Simulation summary

1. MnCoIO6 (space group P-31c, trigonal): r2SCAN+U conduction-band effective mass 0.76 m_e
2. V2RhBaO8 (space group P-3, trigonal): r²SCAN conduction-band effective mass 21.00 m_e
3. CsRbGeF6 (space group P312): r²SCAN conduction-band effective mass 0.59 m_e
4. IrZr2CaO8 (space group Cmmm, orthorhombic): r²SCAN conduction-band effective mass 3.40 m_e
5. Ti3Mn3Sb2O16 (space group P1, triclinic): r2SCAN+U conduction-band effective mass 2.30 m_e
6. B4H10 (space group P21/c, monoclinic): r2SCAN+rVV10 conduction-band effective mass 1.30 m_e
7. FeMgCuLaO6 (space group Pc, monoclinic): r2SCAN+U conduction-band effective mass 1.20 m_e
8. Ca2GeTe3 (space group Immm, orthorhombic): r2SCAN+rVV10 conduction-band effective mass 0.14 m_e
9. MoLiSb2O8 (space group Cmmm, orthorhombic): r2SCAN+U conduction-band effective mass 0.65 m_e
10. FeAsSe (space group P21/c, monoclinic): r²SCAN conduction-band effective mass 2.90 m_e
11. Np2CeSr3N6 (space group C2/m, monoclinic): r²SCAN conduction-band effective mass 1.30 m_e
12. SnNiBi2O6 (space group P21/c, monoclinic): r2SCAN+U conduction-band effective mass 1.70 m_e
13. ordered Ba0.5Sr0.5MoO4 (space group I-4m2, tetragonal): r²SCAN conduction-band effective mass 1.30 m_e
14. CdCuRbF6 (space group Imma, orthorhombic): r²SCAN conduction-band effective mass 3.70 m_e
15. NaPbF5 (space group C2/c): r²SCAN conduction-band effective mass 0.93 m_e
16. FrHo5S8 (space group C2/m): r2SCAN+rVV10 conduction-band effective mass 0.61 m_e